DFT results

(110) Mg₂NiCu surface (Fm3̄m), film thickness 4.3 Å by EAM (force field) -> surface energy 0.5 J/m²
YSc₄ (I4/mmm) by GGA-PBEsol -> lowest optical phonon at the zone centre (negative if imaginary) 78.92 cm⁻¹
Li₄Ba₃Bi₄ (C2/m), Ge dopant on a Bi site (6-fold site), sublattice concentration 1/12 by r2SCAN meta-GGA -> lattice constant a 9.338 Å, lattice constant b 16.75 Å, lattice constant c 5.087 Å, mean distance from the doped site to its 6 nearest neighbours 2.879 Å, change in volume per atom -1.121 %
NbS2Br2 (C2/m), sheet, 2 layers by HSE06+D3 -> ionization potential 6.2 eV
Ca4SnP (P4/mmm), (101) surface, 4.1 Å film by DFT-LDA -> density of states within about 0.2 eV of the Fermi level 0.771 states/eV per atom
NaAlPb₂O₆ (R3), Li dopant on a Na site, sublattice concentration 1/4 by r2SCAN meta-GGA -> substitution energy -0.5 eV
Ca₂Mg₃Ga (R3̄m), Sn dopant on a Ga site, sublattice concentration 1/4 by r²SCAN+SOC -> substitution energy -0.5 eV
CrPdPt₂ (P4/mmm) by GGA-PBEsol -> net magnetic moment 0.6 μB per atom
Al₂AsP (P4/mmm) by r2SCAN meta-GGA -> volume 17 Å³ per atom
NaHgF3 (R3c), (11-20) surface, 11.7 Å film by r2SCAN meta-GGA -> surface energy 0.4 J/m²
(110) Pd₄AuCu surface (P4/mmm), film thickness 11.7 Å by HSEsol (remark: doubtful: it includes the strain energy of another functional's geometry) -> surface energy 1.7 J/m²
HfAg₅ (P4/mmm) by mBEEF -> density of states within about 0.4 eV of the Fermi level 0.481 states/eV per atom